{"compound": "the transition state of the gas-phase addition WOF4 + BH3 → WH(BH2O)F4", "system": "singlet path, step 2 of 2", "method": "ωB97X-D3(BJ)", "B-H bond length (bond that breaks during the reaction) [Å]": 2.39, "boron-hydrogen bond order from Mayer analysis for the bond that the reaction breaks": 0.03, "W–H separation for the bond created by the reaction [Å]": 1.74, "tungsten-hydrogen bond order from Mayer analysis for the bond that the reaction forms": 0.91, "B–O separation for the bond created by the reaction [Å]": 1.39, "boron-oxygen bond order from Mayer analysis for the bond that the reaction forms": 1.00}
{"compound": "hydroxylated rutile SnO2(110), with 4.7 terminal OH and 4.7 bridging OH per nm², after adsorbing 1.6 HCl per nm²", "system": "surface area of 1.29 nm² per cell", "method": "r²SCAN+rVV10", "remark": "sensitive to the slab's thickness", "mean net atomic charge (Bader) before modification, surface O that gains 1 added H neighbours [e]": -1.24, "final-state mean Bader charge of surface oxygen bonded to 1 added H [e]": -1.26}
{"compound": "gaseous AsMe", "system": "name: methylarsenic", "method": "ωB97M-V//ωB97X-D3(BJ)", "contribution of arsenic 4p atomic orbitals to the molecular orbital holding the excess electron in the relaxed anion [%]": 95, "r_rms (added-electron orbital, anion at its optimized geometry) [Å]": 1.9}
{"compound": "gaseous RhOF", "system": "name: fluorooxorhodium", "method": "ωB97M-V//ωB97X-D3(BJ)", "E(cation//cation) − E(cation//neutral) [eV]": -0.45, "anion relaxation energy (E_relaxed − E_neutral geometry) [eV]": -0.14}
{"compound": "B substituting for In in free-standing monolayer InSe", "method": "HSE06", "remark": "not checked against measurements", "formation energy when neutral (from α-B and solid In) [eV]": 2.00}
{"compound": "NiAl", "space_group": "Pm-3m", "system": "in compression along [111], other stresses relaxed", "method": "PBEsol", "true stress in compression at 0.8% strain [GPa]": 2.49, "true stress in compression at 2% strain [GPa]": 6.65, "true stress in compression at 4% strain [GPa]": 14.8, "true stress in compression at 6% strain [GPa]": 24.5, "true stress in compression at 8% strain [GPa]": 36.1, "true stress in compression at 10% strain [GPa]": 49.8}
{"compound": "bond-breaking step NH3* → NH2* + hydrogen adatom on ruthenium (10-15) with a preadsorbed C2H5 density of 5.9 nm⁻²", "system": "in-plane cell area 1.35 nm²", "method": "harmonic transition-state theory on rev-vdW-DF2", "remark": "this method missed its lab check on clean surfaces' barriers; the layer has a lower arrangement that the search missed; the layer rearranges into a higher form than its reference, and a lower one may exist; the search may have missed a lower arrangement of the layer", "log₁₀ of the forward rate constant k_f (s⁻¹) at 200 °C": 5.3, "log₁₀ of the forward rate constant k_f (s⁻¹) at 300 °C": 6.6, "log₁₀ of the forward rate constant k_f (s⁻¹) at 400 °C": 7.5}
{"compound": "c-Si", "system": "nitrogen on a lattice site adjacent to nitrogen on a lattice site, ground-state structure at each charge state q", "method": "HSE06", "formation energy change ΔE_form of the defect in charge state 0 for a -1.5% hydrostatic change in cell volume [meV]": -375, "formation energy change ΔE_form of the defect in charge state 0 for a +1.5% hydrostatic change in cell volume [meV]": 358, "formation energy relative to the unstrained crystal at -2% biaxial strain in the (001) plane, most stable orientation, defect charge 0 [meV]": -658, "formation energy relative to the unstrained crystal at +2% biaxial strain in the (001) plane, most stable orientation, defect charge 0 [meV]": 574, "ΔE_form (-1% strain, uniaxial stress ∥ [110], q = 0, most stable orientation) [meV]": -265, "ΔE_form (+1% strain, uniaxial stress ∥ [110], q = 0, most stable orientation) [meV]": 21}
{"compound": "amorphous SiO2 with 4.1 OH per nm²", "system": "reaction O-H* + MoCl5 → O-MoCl4* + HCl at a full inhibitor layer of (3-aminopropyl)triethoxysilane (bound by APTES + H* → SiC7H18NO2* + C2H6O; 1.4 per nm²), 1.45 nm² cell, gas at 10 Pa", "method": "transition-state theory on optB88-vdW//r²SCAN+rVV10", "remark": "not checked against measurements; an unconfirmed saddle; one patch of a glass that a learned potential made; the slab has a lower form; with estimated vibrations", "log10 of the rate constant from the adsorbed state in s⁻¹ at 400 °C": 5.0}
{"compound": "Cr on Hf's site in free-standing monolayer 1T-HfSe2", "method": "HSE06", "remark": "a carrier spreads over the cell; such sites, shapes and spins missed their lab check", "Cr–Se bond length to the nearest neighbor (q = 0) [Å]": 2.60, "Bader charge of Cr for the defect in charge state 0 [e]": 1.27}
{"compound": "V3B2", "space_group": "P4/mbm, No. 127", "system": "r2SCAN-relaxed structure", "method": "HSE06", "average Fermi velocity [×10⁵ m/s]": 5.87}
{"compound": "a-In-Zn-O (cation ratio In:Zn = 1:1)", "system": "O atom (bonded to 2 In and 2 Zn at 1.95 to 2.28 Å), non-defective cell, melt-quench realization 4", "method": "r²SCAN with semicore states", "remark": "such values missed their lab check; a learned potential made the glass; the sign means little, as η is near 1", "C_Q (e²qQ/h) of ¹⁷O [MHz]": 1.83}